Calculated properties

When an In(Zn) center in zinc selenide (ZnSe) (charge +1, atom: Se with 3 Zn at 2.49 Å and 1 In at 2.59 Å, 2.6 Å from the defect) is calculated with PBEsol ΔSCF on r²SCAN geometries (remark: such values missed their lab check, which had only other elements), the change in selenium 3d binding energy from its perfect-crystal value is 0.56 eV.
We ran r²SCAN ΔSCF on a Se(O) center in monoclinic zirconia (charge +2, on the O site with 3 Zr at 2.05 to 2.16 Å, atom: Se with 2 O at 1.92 to 2.28 Å and 6 Zr at 2.52 to 3.52 Å, part of the defect) (remark: such values missed their lab check, which had only other elements) and found that its Se 3d core-level binding energy shift relative to substitutional Se on the O site in charge state 0 is 2.50 eV, its initial-state contribution to the Se 3d core-level shift relative to substitutional Se on the O site in charge state 0 is 2.50 eV and its final-state relaxation contribution to the Se 3d BE shift (reference: Se on the O sublattice at charge 0) is 0.00 eV.
We ran HSE06 ΔSCF on r²SCAN geometries on Ta on W's site next to a vacancy of Se in 2H-WSe2 (P63/mmc) (2H polytype, at the measured lattice, charge -1, atom: Se with 2 W at 2.50 Å and 1 Ta at 2.54 Å, 2.5 Å from the defect) (remark: such values missed their lab check, which had only other elements) and found that its change in selenium 3d binding energy from its perfect-crystal value is -0.72 eV.